Crystal & Symmetry & Case & Method & Remark & Result \\
\hline
Ta$_2$C & P-3m1 & tin diffusing by the vacancy mechanism, on Ta's site, paired with a vacancy of Ta, rich limits set by the pure elements or spontaneous vacancies, ignoring other compounds & r²SCAN & this method missed its lab check; diffusion in real samples may be far faster & activation energy of diffusion with equilibrium vacancies (Ta-rich) 8.53 eV; activation energy of diffusion with equilibrium vacancies (C-rich) 7.43 eV \\
fifth transition state in the aqueous cleavage of the Si-N bond of SiF3-NHSiF3 (a cluster model of silicon nitride) by water (helped by H3PO4) & - & 3 further explicit waters, etchant at 1 mol/L, associative path; at this point: Si-O breaks and H transfer & ωB97M-V/SMD//B3LYP-D4 & - & Si-N Wiberg bond order (bond to the leaving group) 0.48; intrinsic atomic orbital charge on the central Si 2.00 e; intrinsic atomic orbital charge on the leaving N -1.01 e \\